Crystal  System  Method  Remark  Principal component of A(¹⁴N) with the smallest absolute value [MHz]  Nitrogen-14 hyperfine interaction tensor eigenvalue with the middle absolute value [MHz]  ¹⁴N HFC tensor principal value of greatest magnitude [MHz]  Core-polarization correction to the ¹⁴N Fermi-contact hyperfine coupling [MHz]
β-Si3N4  interstitial H, charge 0, spin 1/2, about C3h symmetry, nucleus: N with 3 Si at 1.74 Å, 2.44 Å from the atom with the most spin, mean of 3 alike  HSE06  this charge is never the stable one  2.34  2.36  10.3  -2.41